{"compound": "CuCaN", "space_group": "P4_2/mmc", "method": "HLE17", "remark": "doubtful", "m_h* (harmonic average over directions) [m_e]": 1.663}
{"compound": "YCaKF6", "space_group": "P-6", "method": "GGA-PBEsol", "electron band mass [m_e]": 0.68}
{"compound": "In2Bi2S3O3", "space_group": "P1", "method": "r²SCAN+D3(BJ)", "electron band mass [m_e]": 0.47}
{"compound": "SnBr2", "space_group": "C2/m", "method": "LDA", "remark": "without LO-TO splitting", "highest Γ-point phonon frequency [cm-1]": 160}
{"compound": "KCsSeF6", "space_group": "P312", "method": "PET-MAD-S 1.6+D3(BJ) (machine-learned potential)", "bulk modulus B [GPa]": 16}
{"compound": "ReTiB2", "space_group": "Amm2", "method": "PET-OMat-S (machine-learned potential)", "G_Hill [GPa]": 183.4, "Young's modulus (Voigt–Reuss–Hill average) [GPa]": 449.2, "Hill-averaged Poisson ratio": 0.225, "longitudinal wave velocity of the polycrystalline aggregate [km s⁻¹]": 6.995, "v_t (polycrystal) [km s⁻¹]": 4.169, "Debye temperature (elastic) [K]": 636.5}
{"compound": "VAlBa2O6", "space_group": "Fm-3m", "system": "using the Sr2AlVO6 cell parameters", "method": "WC", "computed bandgap [eV]": 1.50}
{"compound": "Nb2GaLuO8", "space_group": "Cm", "method": "GGA-PBEsol", "lowest ω_opt(Γ) (< 0 if imaginary) [cm-1]": 76.71, "average ε_∞": 4.579, "isotropically averaged refractive index n(λ → ∞)": 2.140}
{"compound": "CdFeCs2C6N6", "space_group": "Fm-3m", "system": "pressurized to 8 GPa", "method": "PBEsol+DMFT", "largest persistent d-electron local moment in the paramagnet [μB]": 0.031, "instantaneous d-shell moment (maximum over sites) [μB]": 1.431}
{"compound": "Ag2RbCsS2", "space_group": "P4mm", "method": "vdW-DF2", "bulk modulus B [GPa]": 23}
{"compound": "ZnAuAgMgCa", "space_group": "C222_1", "method": "PBEsol+D3(BJ)", "V/N [Å³/atom]": 19.7}
{"compound": "Al4ZnTi5", "space_group": "P4/mmm", "method": "GGA-PBEsol", "lowest ω_opt(Γ) (< 0 if imaginary) [cm-1]": 81.01, "ρ_ab (phonon-limited, 300 K) [μΩ-cm]": 21.53, "phonon contribution to the c-axis resistivity at room temperature [μΩ-cm]": 52.89, "EPC constant λ": 0.447, "mean free path l_e of conduction electrons at room temperature [nm]": 4.222}
{"compound": "MgCd5HfO8", "space_group": "Immm", "method": "GGA-PBEsol", "computed bandgap [eV]": 0.37}
{"compound": "NiPdAg3", "space_group": "P2/m", "method": "GGA-PBEsol", "remark": "doubtful", "spin polarisation in the vicinity of the Fermi level [%]": -11.70}
{"compound": "MoHfSi", "space_group": "Fmmm", "method": "vdW-DF3-opt2", "V/N [Å³/atom]": 16.1}
{"compound": "ZrGeO4", "space_group": "I41md", "system": "on the lattice of ZrPbO4", "method": "HSE", "lowest ω_opt(Γ) (< 0 if imaginary) [cm-1]": -254.7}
{"compound": "NiV2In3Se6", "space_group": "P-62m", "method": "HSE", "near-Fermi-level density of states (DOS, window half-width ≈ 0.4 eV) [states/eV per atom]": 0.254, "spin polarisation in the vicinity of the Fermi level [%]": 48.05, "maximum phonon frequency at Γ (simulation cell) [cm-1]": 328.7, "maximum site-projected spin moment [μB]": 1.274}
{"compound": "MoV2TiO6", "space_group": "R3", "system": "under biaxial strain of +2.4% in the (11-20) plane", "method": "PET-OMat-S (machine-learned potential)", "strain-induced change in total energy [meV/atom]": 7.473, "⟨σ_∥⟩ (tension positive) [GPa]": 4.909}
{"compound": "Co2AlGe2", "space_group": "P-3m1", "system": "+2% biaxial strain in the (0001) plane", "method": "HSE", "computed bandgap [eV]": 0.00}
{"compound": "SiSe2", "space_group": "I-42d", "system": "under biaxial strain of +3.6% in the (001) plane", "method": "r²SCAN", "ε_⊥ (normal to the (001) plane) [%]": -3.650}
{"compound": "NaGeP", "space_group": "R3m", "method": "LDA", "bulk modulus B [GPa]": 46}
{"compound": "In2RaH6", "space_group": "R3m", "method": "PET-MAD-S 1.6 (machine-learned potential)", "V/N [Å³/atom]": 21.8}
{"compound": "V2SrO6", "space_group": "C2/m", "system": "pressurized to 4 GPa", "method": "HSE", "computed minimum direct band gap [eV]": 4.083}
{"compound": "La3CuAl3Si2", "space_group": "P-62m", "method": "GGA-PBEsol", "single-crystal elastic constant C33 [GPa]": 144.8, "single-crystal elastic constant C44 [GPa]": 76.90, "Hill-averaged Poisson ratio": 0.272, "longitudinal wave velocity of the polycrystalline aggregate [km s⁻¹]": 5.027, "v_t (polycrystal) [km s⁻¹]": 2.814, "Debye temperature (elastic) [K]": 336.2}
{"compound": "CuAg3S2", "space_group": "R-3m", "method": "PET-OMat-S (machine-learned potential)", "single-crystal elastic constant C44 [GPa]": 10.21, "Hill-averaged Poisson ratio": 0.402, "longitudinal wave velocity of the polycrystalline aggregate [km s⁻¹]": 3.452, "v_t (polycrystal) [km s⁻¹]": 1.400, "Debye temperature (elastic) [K]": 161.5}
{"compound": "AlGa3La", "space_group": "I4mm", "method": "HSE", "V/N [Å³/atom]": 20.8}
{"compound": "ZnSnTeO6", "space_group": "P312", "method": "GGA-PBEsol", "single-crystal elastic constant C13 [GPa]": 70.22, "single-crystal elastic constant C33 [GPa]": 156.0, "single-crystal elastic constant C44 [GPa]": 33.33, "Hill-averaged Poisson ratio": 0.339, "longitudinal wave velocity of the polycrystalline aggregate [km s⁻¹]": 5.515, "v_t (polycrystal) [km s⁻¹]": 2.724}
{"compound": "CuKI2", "space_group": "I-42d", "method": "r²SCAN", "lowest ω_opt(Γ) (< 0 if imaginary) [cm-1]": 24.56}
{"compound": "CdSc2", "space_group": "P6_3/mmc", "method": "SevenNet-l3i5 (machine-learned potential)", "lowest ω_opt(Γ) (< 0 if imaginary) [cm-1]": 50.85}
{"compound": "Cd2KRbAs2", "space_group": "P-3m1", "system": "using the RbKCd2P2 cell parameters", "method": "PET-OMAD-S (machine-learned potential)", "lowest ω_opt(Γ) (< 0 if imaginary) [cm-1]": 34.59}
{"compound": "wurtzite BeTe", "space_group": "P6_3mc", "system": "under biaxial strain of -0.75% in the (11-20) plane", "method": "GLLB-SC", "computed bandgap [eV]": 3.23, "experiment": "unstrained BeTe (F-43m): band gap = 2.8 eV (indirect)"}
{"compound": "Fr2ZnF5", "space_group": "P4/mmm", "system": "+2% uniaxial strain along [110]", "method": "optB88-vdW", "remark": "doubtful: the average over energy may be far from the value at the Fermi level itself, and can even change the other way", "near-Fermi-level density of states (DOS, window half-width ≈ 0.2 eV) [states/eV per atom]": 0.896}